cubic indium titanium sulfide InTi4S8 [F-43m] was studied in DFT (r2SCAN), where its density ρ equals 3.54 g/cc, its decomposition energy ΔEd (compound minus competing phases) equals 2 meV atom⁻¹, its cohesion energy equals 4.88 eV per atom and its DOS at the Fermi level equals 0.13 per eV per atom.